## the gas-phase reaction Ga(OtBu) → Ga(OH) + Me2C=CH2
CCSD(T)//PBE0-D3(BJ) results
remark: not checked against measurements
ΔrH(298 K): 58.4 kJ mol⁻¹

## protolytic elimination of HCl from MoCl4 + N2H4 to form Mo(NH2NH)Cl3 in the gas phase
CCSD(T)//ωB97X-D3(BJ) results
remark: the same calculation in ωB97M-V missed its lab check on transition metals' reaction enthalpies
reaction enthalpy ΔH_r (298 K): -17.0 kJ mol⁻¹

## gas-phase reaction OCHNCO → NHCO + CO
PBE0-D3(BJ) results
remark: not checked against measurements
heat of reaction, ΔH, at 298 K: 30.5 kJ mol⁻¹
ΔS_rxn (298 K, 1 bar): 142 J/(mol K)

## gas-phase reaction Al(CH3CH(CH2)CH3)2(hfac) → Al(CH3CH(CH2)CH3)(hfac) + CH3CH(CH2)CH3, hfac: hexafluoroacetylacetonate
PBE0-D3(BJ) results
remark: not checked against measurements
heat of reaction, ΔH, at 298 K: 222.2 kJ mol⁻¹
ΔS_rxn (298 K, 1 bar): 209 J/(mol K)

## the gas-phase reaction Si(CH3)3(N(CH3)2) + B(OH)(OSiH3)2 → Si(CH3)3(OB(OSiH3)2) + HN(CH3)2, second reactant: a molecular model of boron's hydroxyl; surface modeled: silica
r2SCAN-D4//ωB97X-D3(BJ) results
remark: not checked against measurements
reaction enthalpy ΔH_r (298 K): -62.4 kJ mol⁻¹

## gas-phase reaction Al(N(CH3)2)2(CH3) → AlH(N(CH3)2)(CH3) + CH3NCH2
CCSD(T)//PBE0-D3(BJ) results
remark: the same calculation in ωB97M-V missed its lab check
heat of reaction, ΔH, at 298 K: 164.8 kJ mol⁻¹

## protolytic elimination of HCl from MoO2Cl2 + CH3OH to form MoO2(CH3O)Cl in the gas phase
PW6B95-D3(BJ)//ωB97X-D3(BJ) results
remark: the same calculation in ωB97M-V missed its lab check on transition metals' reaction enthalpies
reaction enthalpy ΔH_r (298 K): 5.6 kJ mol⁻¹

## the gas-phase protolysis Pt(CH3)2(cod) + HI → Pt(CH3)(cod)I + CH4, cod: 1,5-cyclooctadiene
ωB97M-V//ωB97X-D3(BJ) results
remark: this method missed its lab check on transition metals' reaction enthalpies
reaction enthalpy ΔH_r (298 K): -153.3 kJ mol⁻¹
Gibbs free energy of the products relative to the reactants at 100 °C and 1 bar: -150.9 kJ mol⁻¹
Gibbs free energy of the products relative to the reactants at 200 °C and 1 bar: -149.7 kJ mol⁻¹
Gibbs free energy of the products relative to the reactants at 300 °C and 1 bar: -148.2 kJ mol⁻¹
Gibbs free energy of the products relative to the reactants at 400 °C and 1 bar: -146.5 kJ mol⁻¹

## the gas-phase reaction CHCCHCO → CHCCH + CO
PBE0-D3(BJ) results
remark: not checked against measurements
heat of reaction, ΔH, at 298 K: 241.1 kJ mol⁻¹
ΔS_rxn (298 K, 1 bar): 190 J/(mol K)

## gas-phase reaction Si(CH3)3(OCH3) + Si(CH3)(OSiH3)3 → Si(CH3)4 + Si(OCH3)(OSiH3)3, second reactant: a molecular model of a methyl; surface modeled: a low-k organosilicate
PW6B95-D3(BJ)//ωB97X-D3(BJ) results
remark: not checked against measurements
reaction enthalpy ΔH_r (298 K): 0.5 kJ mol⁻¹

## the gas-phase addition MoO2Cl2 + HI → MoO(OH)Cl2I
r2SCAN-D4//ωB97X-D3(BJ) results
remark: not checked against measurements
reaction enthalpy ΔH_r (298 K): -1.7 kJ mol⁻¹

## gas-phase reaction Al(C2H5)2(dmap) → Al(CH3NCH2CH(CH3)O)(C2H5)2 + CH3, dmap: 1-dimethylamino-2-propoxide
ωB97M-V//PBE0-D3(BJ) results
remark: not checked against measurements
heat of reaction, ΔH, at 298 K: 328.0 kJ mol⁻¹

## gas-phase reaction RuF5 + NH3 → RuF4(NH2) + HF
r2SCAN-D4//PBE0-D3(BJ) results
remark: not checked against measurements
ΔrH(298 K): -52.1 kJ mol⁻¹

## gas-phase reaction SeH(OEt) → SeH(OH) + C2H4
ωB97M(2)//PBE0-D3(BJ) results
remark: not checked against measurements
ΔrH(298 K): 70.9 kJ mol⁻¹

## reaction of SiCl(CH3)3 with SiH4 to form CH3SiCl(CH3)SiH3 and CH4 in the gas phase
PBE0-D3(BJ)//ωB97X-D3(BJ) results
remark: not checked against measurements
reaction enthalpy ΔH_r (298 K): 2.3 kJ mol⁻¹

## the gas-phase reaction Si(CH3)3(N(CH3)2) + cyclo[NHSiH2NHSiH2] → Si(CH3)3(cyclo[NSiH2NHSiH2]) + HN(CH3)2, second reactant: a molecular model of a silazane ring of two Si; surface modeled: silicon nitride
ωB97M-V//ωB97X-D3(BJ) results
remark: not checked against measurements; a structure keeps a stray imaginary mode
reaction enthalpy ΔH_r (298 K): -26.9 kJ mol⁻¹
Gibbs free energy of the products relative to the reactants at 100 °C and 1 bar: -31.6 kJ mol⁻¹
Gibbs free energy of the products relative to the reactants at 200 °C and 1 bar: -32.3 kJ mol⁻¹
Gibbs free energy of the products relative to the reactants at 300 °C and 1 bar: -32.8 kJ mol⁻¹
Gibbs free energy of the products relative to the reactants at 400 °C and 1 bar: -33.3 kJ mol⁻¹

## the gas-phase reaction SiCl3OCH(CH3)2 → SiCl3OCHCH3 + CH3
r2SCAN-D4//PBE0-D3(BJ) results
remark: not checked against measurements
heat of reaction, ΔH, at 298 K: 335.7 kJ mol⁻¹

## gas-phase reaction Ru(cymene)(chd) → Ru(cyclo[C(CH3)CHCHC(CHCH3)CHCH])(chd) + CH3, chd: 1,3-cyclohexadiene, cymene: p-cymene
optB88-vdW//PBE0-D3(BJ) results
remark: not checked against measurements
heat of reaction, ΔH, at 298 K: 301.6 kJ mol⁻¹

## the gas-phase reaction Hf(CH3)2Cp2 + Si(OH)(CH3)(OSiH3)2 → Hf(OSi(CH3)(OSiH3)2)(CH3)Cp2 + CH4, second reactant: a molecular model of a silanol beside a methyl; surface modeled: a low-k organosilicate
PW6B95-D3(BJ)//ωB97X-D3(BJ) results
remark: not checked against measurements
reaction enthalpy ΔH_r (298 K): -216.2 kJ mol⁻¹

## the gas-phase reaction AlH(CH3)Cl → Al(CH3) + HCl
ωB97M-V//PBE0-D3(BJ) results
remark: this method missed its lab check
heat of reaction, ΔH, at 298 K: 268.6 kJ mol⁻¹

## the gas-phase reaction Zn(nPr)2 → ZnH(nPr) + propene
ωB97M(2)//PBE0-D3(BJ) results
remark: not checked against measurements
ΔrH(298 K): 97.8 kJ mol⁻¹

## the gas-phase reaction Ru(PhEt)(chd) → Ru(chd) + PhEt, PhEt: ethylbenzene, chd: 1,3-cyclohexadiene
CCSD(T)//PBE0-D3(BJ) results
remark: not checked against measurements
heat of reaction, ΔH, at 298 K: 339.4 kJ mol⁻¹

## the gas-phase reaction (CH3)3CNH2 → CH3C(CH3)CH3 + NH2
optB88-vdW//PBE0-D3(BJ) results
remark: not checked against measurements
heat of reaction, ΔH, at 298 K: 336.9 kJ mol⁻¹

## the gas-phase reaction Al(N(CH3)2)2(acac) → Al(N(CH3)2)2(CH3) + CH3C(O)CHCO, acac: acetylacetonate
CCSD(T)//PBE0-D3(BJ) results
remark: not checked against measurements
heat of reaction, ΔH, at 298 K: 332.3 kJ mol⁻¹